Calculated properties

Calculations on substitutional tin (Sn_Ga) with additional hydrogen near the a-HfO2/a-InGaZnO4 heterointerface (d_int = 2.4 Å (in a-InGaZnO4, from interface #2)) with HISS (remark: one site in one model; shallow levels aren't counted) yield a stable charge across the gap of amorphous InGaZnO4 of 2 e.